First-principles data

Calculations on the reactant complex of the gas-phase oxygen transfer NiCl$_2$ + N$_2$O → NiOCl$_2$ + N$_2$ (multiplicity = 3) with ωB97X-D3(BJ) yield a N-O bond length (bond that breaks during the reaction) of 1.20 Å, a N-O Mayer bond order (bond broken by the reaction) of 1.44, a Ni–O distance (bond formed in the reaction) of 2.19 Å and a Mayer bond index of the Ni-O bond that the reaction creates of 0.22.
Calculations on the transition state of the gas-phase oxygen transfer Co(CH2CHCH2)(CO)2 + N2O → CoO(CH2CHCH2)(CO)2 + N2 (triplet path) with ωB97X-D3(BJ) yield a N-O distance (breaking bond) of 1.58 Å, a N–O Mayer BO (bond being broken) of 0.70, a length of the developing cobalt–oxygen bond of 2.01 Å and a Mayer's bond order for the nascent cobalt-oxygen bond of 0.60.